Calculated properties

When the Na$_{2}$Ga$_{2}$GeS$_{6}$(101) surface (Fdd2, orthorhombic) is calculated with r2SCAN meta-GGA, the surface energy is 0.4 J/m2.